First-principles data

r2SCAN gives a (0001)-oriented surface of ScPt2Zn2Ga2 (space group R-3m, no. 166) (6.9 Å film) an average nearest-neighbour interatomic distance of 2.614 Å, a slab thickness between the outermost nuclei of 5.464 Å and a smallest interatomic separation of 2.526 Å. SevenNet-0+D3(BJ) (machine-learned potential) gives a substitutional potassium impurity at the strontium site (K_Sr) in SrSc2TiO6 (space group Pmn21, no. 31) (1 in 4) a substitution energy of 3.5 eV. BEEF-vdW gives a (11-20)-oriented surface of SrMgAgZn (space group R3m, no. 160) (9.3 Å film) a WF of 3.5 eV. HSE06+D3(BJ) gives Ta2WMoS8 (space group P-6m2) a DOS within ~0.4 eV of E_F of 0.256 states/eV per atom. HSE06 gives a substitutional sulfur impurity at the arsenic site (S_As) (next to 3 Al and 1 In) in In2Al2P3As (space group R3m, no. 160) (1 in 6) a calculated largest spacing between adjacent energy levels near the Fermi level of 1.133 eV, a calculated occupied-unoccupied gap of 0.000 eV and a largest on-site spin moment of 0.043 Bohr magnetons. PBEsol gives FeRuPd2Ni4B4 (space group Amm2, no. 38) an E_f of -0.1 eV/atom. r2SCAN+D3(BJ)-ATM gives a substitutional phosphorus impurity at the selenium site (P_Se) (site 4 of 6) in Pt5Se6Te4 (space group P3m1, no. 156) (1 in 18) (remark: doubtful: it includes the strain energy of another functional's geometry) a substitution energy of 0.1 eV. r2SCAN gives a neutral Rh vacancy (14-fold site) in TaRh2 (space group P63/mmc) (36-atom cell) an average outward relaxation of the first-neighbor shell around the defect of -0.037 Å and a greatest distance moved by any host atom of 0.223 Å. r2SCAN predicts that a substitutional carbon impurity at the nitrogen site (C_N) (site 1 of 4) in HfZr6N7 (space group I4/mmm, no. 139) (7.14% C) has a lattice parameter along the a axis of 3.242 Å, a lattice parameter c of 32.13 Å, a mean dopant–neighbour distance over the 6 closest atoms of 2.284 Å and a relative change in mean atomic volume of 0.593 %. SevenNet-0 (machine-learned potential) gives Mg2Sc2Ir4B (space group I4/mmm) a bulk modulus of 175 GPa. r2SCAN predicts that a neutral vacancy on the gold sublattice (V_Au) (5-fold site) in Ca3Au4Zn7 (space group P-1, no. 2) (28-atom cell) has an average outward relaxation of the first-neighbor shell around the defect of -0.009 Å and a greatest distance moved by any host atom of 0.196 Å. r2SCAN gives CdHgZnSe3 (space group Cm, no. 8) an E_f of -0.6 eV/atom.